Calculated properties

## A-La2O3, nitrogen substitutional on oxygen, charge +4, at a 4-fold site of O, C1 but nearly Cs symmetry, local vibrational mode: the highest of 3
PBEsol at r2SCAN's lattice results
remark: its lab check passed, but had no case like this
harmonic wavenumber: 1060 cm-1

## the aqueous cleavage of the Si-C bond of SiF3-CH2Cl (a cluster model of a low-k film, as made or after a plasma) by HF2⁻, 3 further explicit waters, etchant at 1 mol/L, associative path
r2SCAN-D4/SMD//B3LYP-D4 results
remark: this method missed its lab check; the change with temperature is unreliable
log10 of the Eyring rate per bond in s⁻¹ (80 °C, 1 mol/L of etchant): 1.6

## diffusion of the interstitial H along the coincidence interface of NiAl(110) with O-terminated α-quartz SiO2(0001), domain-matched at 15:8 surface unit cells, 30° twist, SiO2 carrying strains of 2.9% and 0.8%
DFT-r2SCAN results
remark: this method missed its lab check; an idealized interface; some host atoms leave their sites in the lowest form
migration barrier (along [1-10]): 1.31 eV
migration barrier in the easiest direction minus the bulk's: 0.25 eV
migration barrier in the easiest direction minus the bulk's, plus the segregation energy: -1.28 eV

## α-cristobalite SiO2(101) with 4.9 single silanols per nm², reaction O-Co(C5H5)* + H2S → O-Co(SH)* + CpH (co-reactant's ligand exchange; following O-H* + CoCp2 → O-Co(C5H5)* + CpH; the grafted Co is bonded to one O and one OH of the surface), 1.63 nm² cell
r2SCAN+rVV10 results
remark: this method missed its lab check on barriers; a higher saddle may lie on the way; a spin crossing wasn't calculated; the reference surface isn't in its lowest form
activation barrier (from the adsorbed state): 0.62 eV
reverse barrier (from the adsorbed products): 0.43 eV
overall barrier (largest rise from any state to a later one, desorption included): 1.23 eV

## bare a-InGaZnO4 (amorphous InGaZnO4) surface, band of the symmetric C-H stretch of CH3 bonded to Al (one mode per cell) at the reacting site after the step AlMe2* → AlMe* + Me* (earlier: AlMe3 monomer dissociates at its bond to Me), cell covering 1.2 square nanometres
rev-vdW-DF2 results
remark: not checked against measurements; one small patch, and a learned potential made the glass; the product may have lower forms
infrared intensity (per cell, field normal to the surface): 0.7 km/mol

## wurtzite GaN (P63mc), interstitial Ir, charge +2, spin 1/2, about Cs symmetry, nucleus: Ga with 4 N at 1.90 to 1.92 Å, 3.49 Å from the atom with the most spin
r2SCAN on HSE06 geometries results
remark: this charge is never the stable one
quadrupole coupling eQVzz/h of ⁶⁹Ga: 25.0 MHz
net spin on the atom (in its Voronoi cell): 0.012 electrons

## cleavage of the Si–O bond by NH3 in water for the SiF3-OSiH3 cluster model of SiO2, associative attack at 1 molar etchant, with 3 more water molecules included explicitly
ωB97M-V/SMD//B3LYP-D4 results
remark: this method missed its lab check; the change with temperature is unreliable; another of the molecules may react from a side branch more easily
Gibbs energy barrier at 80 °C (largest rise from the reactants or any minimum reached first): 43.5 kJ/mol
log10 of the Eyring rate per bond in s⁻¹ (80 °C, 1 mol/L of etchant): 6.4

## free-standing α-Al2O3(0001) thin film (corundum, R-3c, 7 cation layers), 1 gallium in place of aluminum per 78 Å² cell, outermost cation layer, clean surfaces, 2×2, Miller indices from a 4.8×4.8×13.0 Å cell
r2SCAN+rVV10 results
remark: not checked against measurements
solution energy (taking up β-Ga2O3 and giving off corundum): -0.383 eV per Ga
change on doping in the vacuum-level step (face near the dopants minus far face): -0.02 eV

## bond scission CH3CH(CH3)OH* → CH3C(CH3)OH* + H* on Mo(110) bearing 1.1 coadsorbed toluene per nm², 1.75 nm² of surface per periodic cell
harmonic transition-state theory on rev-vdW-DF2 results
remark: this method missed its lab check on clean surfaces' barriers; any barrier to entering the layer is left out; may be too fast, as any rise to the separated fragments isn't counted
log10 of the reaction probability per collision from the gas (300 °C, if the layer doesn't block it): -3.0

## reaction Al(C2H5)3* → Al(C2H5)2* + C2H5* on Al-terminated γ-TiAl(110) precovered with 17.5 F per nm², 1.37 nm² of surface per periodic cell
harmonic transition-state theory on r2SCAN+rVV10//rev-vdW-DF2 results
remark: the same calculation in rev-vdW-DF2 missed its lab check on clean surfaces' barriers; the surface itself rearranges; the layer has a lower arrangement that the search missed; the barrier may be too high, as the path starts above the reactants' lowest state; the search may have missed a lower arrangement of the layer; may include a further rebuilding of the surface; the slab's lower magnetic state isn't used; may be too fast, as any rise to the separated fragments isn't counted
log10 of the forward rate constant in s⁻¹ (200 °C): 4.8
log10 of the forward rate constant in s⁻¹ (300 °C): 6.1
log10 of the forward rate constant in s⁻¹ (400 °C): 7.0

## the second transition state in the aqueous oxidation of the Si-Si bond of SiF2-Si on an edge of a ten-atom cage cut from silicon and capped with H, as on a (100) face (a cluster model of silicon) by H2O2 with HCl, 3 further explicit waters, etchant at 1 mol/L, its parts already together, multistep oxidation; at this point: 2 Si-O bonds form, Si-Si breaks, O-O breaks and H transfer
ωB97M-V/SMD//B3LYP-D4 results
Si-Si Wiberg bond order (bond to the leaving group): 0.76
intrinsic atomic orbital charge on the central Si: 1.28 e
intrinsic atomic orbital charge on the leaving Si: -0.02 e
Si-O Wiberg bond order (forming bond): 0.04

## surface reaction SiH2I2* → SiH2I* + I* on silicon-terminated NiSi2(111) precovered with 5.2 CH2CHCH2/nm², 1.15 nm² of surface per periodic cell
optB88-vdW//rev-vdW-DF2 results
remark: the same calculation in rev-vdW-DF2 missed its lab check on clean surfaces' barriers; the layer has a lower arrangement that the search missed; the barrier may be too high, as the path starts above the reactants' lowest state; the surface itself rearranges; the layer rearranges into a higher form than its reference, and a lower one may exist; the search may have missed a lower arrangement of the layer; only an estimate, as no saddle converged
energy of the transition state relative to the gas-phase reactant: 1.08 eV

## H-Ge(111) surface with each top Ge atom singly terminated, etch step (*Ge)SiHF2 → *GeF + SiHF(g) (SiHF leaving), computational cell spanning 1.25 nm² in the surface plane
HSE06-D3(BJ)//r2SCAN+rVV10 with a ωB97M-V cluster correction results
remark: r2SCAN+rVV10 missed its lab check on desorption
reaction energy (to the separated products): 3.44 eV

## Zr-site Co in free-standing 1T-ZrSe2 single layer
DFT-HSE06 results
remark: such sites, shapes and spins missed their lab check
net spin moment (charge -2): 3 μB
distance from the Co atom to its nearest neighbour, Se (charge -2): 2.69 Å
Bader charge of the Co atom (charge -2): 0.95 e

## amorphous In-Ga-Zn oxide (In:Ga:Zn = 1:1:2), O atom (bonded to 1 In and 2 Ga; 2.80 Å from the defect) at an O vacancy (charge 0; the missing O was bonded to 1 Ga and 3 Zn; nearest metals Ga at 1.4 Å, Zn at 1.7 Å, Zn at 1.7 Å, Zn at 2.3 Å and Zn at 3.3 Å)
LAK on r2SCAN geometries results
remark: such values missed their lab check; a learned potential made the glass
quadrupole coupling C_Q of ¹⁷O: 5.39 MHz

## NbC (Fm-3m), dissolved Mn, rich limits set by the pure elements or spontaneous vacancies, ignoring other compounds
DFT-r2SCAN results
remark: not checked against measurements; this route is in doubt
equilibrium activation energy of diffusion as an interstitial, from its most stable site (Nb-rich): 6.02 eV
equilibrium activation energy of diffusion as an interstitial, from its most stable site (C-rich): 6.08 eV

## isolated Au adatom on monolayer-H-covered diamond(111), one H bonded to each top C atom
rev-vdW-DF2 results
remark: the same calculation in r2SCAN+rVV10 missed its lab check on metal adatoms
adsorption energy from the free atom (negative if bound): -0.593 eV

## the reaction RhF6* + Al* → RhF5* + AlF* on Rh(111) precovered with 11.9 Al per nm², 1.01 nm² cell
harmonic transition-state theory on r2SCAN+rVV10//rev-vdW-DF2 results
remark: the same calculation in rev-vdW-DF2 missed its lab check on clean surfaces' barriers; it may split as it lands; the surface itself rearranges; the layer rearranges into a higher form than its reference, and a lower one may exist; the search may have missed a lower arrangement of the layer; the saddle is mainly another motion than the bond's breaking; the slab's lower magnetic state isn't used; may be too fast, as any rise to the separated fragments isn't counted; further bonds break past the saddle
log10 of the forward rate constant in s⁻¹ (200 °C, per site at unit coverages): 6.8
log10 of the forward rate constant in s⁻¹ (300 °C, per site at unit coverages): 7.8
log10 of the forward rate constant in s⁻¹ (400 °C, per site at unit coverages): 8.5

## Sc-O bond-breaking reaction in aqueous etching of Sc silicate by the F⁻ ion (cluster model Sc(OH)2(H2O)-OSi(OH)3), 1 M etchant, 3 more waters treated explicitly, bond from the metal to the incoming group forms first
PBE0-D3(BJ)/SMD//B3LYP-D4 results
remark: this method missed its lab check; the change with temperature is unreliable; the metal has fewer neighbors than in many solids, so may react far more easily than its film; the metal may hold too few waters; ωB97M-V's barriers on metals are below measured ones; forms with a further bridge, which can be much lower, were left out
log10 of the Eyring rate per bond in s⁻¹ (80 °C, 1 mol/L of etchant): 6.9

## dimerized Si0.5Ge0.5(100) (2×1) precovered with one H per dimer atom and loaded with an additional 3.3 HCl per nm², recoil ejection of Cl from the surface, topmost Cl, bonded to 1 surface Si atom, initial velocity along the outward normal, 1.22 nm² supercell, T = 0 K
r2SCAN molecular dynamics results
remark: not checked against measurements
outward kinetic energy left to the Cl3Si once it has escaped (estimated after a recoil of 4.246 eV): 0.14 eV
outward kinetic energy left to the Cl3Si once it has escaped (estimated after a recoil of 6.171 eV): 0.65 eV
outward kinetic energy left to the Cl3Si once it has escaped (estimated after a recoil of 6.51 eV): 0.69 eV

## gaseous VO(SiCl3)Cl2
ωB97X-D3(BJ) results
remark: a species has a lower, rearranged form
dipole moment: 0.68 D

## w-AlN, calcium substitutional on aluminum complexed with a zirconium substitutional on aluminum, charge -1, spin 1/2, about Cs symmetry, nucleus: Al with 4 N at 1.84 to 1.90 Å, 3.21 Å from the atom with the most spin, mean of 2 alike
DFT-HSE06 results
net spin on the atom (in its Voronoi cell): 0.011 electrons
net s spin on the atom (in its PAW sphere): 0.004 electrons
net p spin on the atom (in its PAW sphere): 0.004 electrons
net d spin on the atom (in its PAW sphere): 0.001 electrons

## extra Ir atom in amorphous SiOₓ with x = 1.5, charge state q = +2, lowest-energy site per supercell, averaged over supercells
DFT-r2SCAN results
remark: this method missed its lab check; the glass is a bond-switching model
distance from Ir to its nearest atom: 2.21 Å

## luzonite Ga3AlAs4, oxygen substitutional on arsenic, ordered compound, μ_i set to the pure elements
DFT-HSE06 results
remark: not checked against measurements
formation energy with Fermi level in mid gap: -0.67 eV
most stable charge with Fermi level in mid gap: 1 e
formation energy with Fermi level at valence band top (charge +1): -1.51 eV
formation energy with Fermi level at valence band top (charge -1): 0.54 eV

## 4H-SiC, mercury substitutional on silicon, 4H polytype, charge 0, spin 1, on the hexagonal site of Si, about Cs symmetry, nucleus: C with 3 Si at 1.84 to 1.86 Å and 1 Hg at 2.19 Å, 3.54 Å from the atom with the most spin, mean of 2 alike
r2SCAN on HSE06 geometries results
net spin on the atom (in its Voronoi cell): 0.362 electrons

## polar orthorhombic (Pca21) Hf0.5Zr0.5O2 with Er on 6.25% of the cation sites and compensating vacancies on 1.56% of the O sites, (001) film at +2% biaxial strain, one quasi-random Hf15Zr15Er2O63 cell, uniform polarization reversal through the tetragonal structure
DFT (LDA) results
remark: not checked against measurements; the tetragonal structure is no minimum here, so the path may pass by others
switching barrier: 45.7 meV per formula unit
energy of the reversed state relative to the start, with the dopants left in place: 11.8 meV per formula unit
spontaneous polarization (half the charge switched along c): 46.3 μC/cm²

## freestanding anatase-phase (I41/amd) TiO2 nanosheet with (101) faces and 6 cation layers, 2×1 supercell, non-passivated, 1 Be_Ti and 1 V_O in each 39 Å² cell, dopants placed in the outermost cation layer
r2SCAN+rVV10 results
remark: not checked against measurements
mean effective coordination number of Be: 3.0
mean bond length of Be: 1.572 Å
mean Bader charge of Be: 1.74 e
shortest distance from Be to O vacancy: 2.31 Å
mean change in the bond vectors far from the dopants: 0.01 Å

## sphalerite-type Zn0.67Mg0.33O with Ca occupying 16.7% of the cation sublattice, relaxed lattice parameters and positions (zero stress), one Zn24Mg16Ca8O48 SQS, no configurational averaging
DFT (LDA) results
remark: not checked against measurements
lattice constant a: 4.592 Å

## glassy Y2Si2O7, one He atom, at one cell's bottleneck, in a ring of 2 Y, 2 Si and 4 O atoms, centred 1.67 Å from the nearest atom of the undisturbed glass, closest contact He to O 2.11 Å, at the transition state
r2SCAN+rVV10 results
remark: a learned potential made the glass
Bader charge of He: -0.05 e
largest displacement of an atom of the glass: 0.47 Å
strain energy of the glass: 0.32 eV

## a-InZnO (In:Zn = 1:3), In atom (bonded to 6 O; 3.49 Å from the defect) at interstitial H (charge -1; as H on metal; nearest metals Zn at 1.7 Å, Zn at 1.8 Å, Zn at 2.4 Å, Zn at 3.0 Å and Zn at 3.3 Å)
DFT-r2SCAN results
remark: such values missed their lab check, which had only other elements; a learned potential made the glass; it may ionize in a larger cell; usually not the lowest form at this charge; the sign means little, as η is near 1
quadrupole coupling C_Q of ¹¹⁵In: 335 MHz
field-gradient asymmetry η: 0.99

## α-Ga2O3 (R-3c) with Ti on 1.56% of the Ga sites (6.5×10²⁰ cm⁻³), periodic array of neutral dopants, at the undoped r2SCAN lattice, site symmetry 1, no spin-orbit coupling
DFT-r2SCAN results
remark: the same calculation in HSE06 missed its lab check; another form is close in energy, and other methods may prefer it; dopant states pin the Fermi level, so the carrier count is an estimate
calculated change in the band gap on doping (between the host-like band edges): 0.060 eV

## amorphous multicomponent oxide with In, Ga and Zn cations in a mole ratio of 2:3:1, In atom (bonded to 4 O; to 5 O without the defect; 3.79 Å from the defect) at an O vacancy holding one H (charge +1; as H on metal; the missing O was bonded to 1 In, 1 Ga and 2 Zn; nearest metals Zn at 1.9 Å, Zn at 2.0 Å, Ga at 2.1 Å, In at 2.4 Å and In at 3.3 Å)
LAK on r2SCAN geometries results
remark: such values missed their lab check, which had only other elements; a learned potential made the glass
quadrupole coupling C_Q of ¹¹⁵In: 586 MHz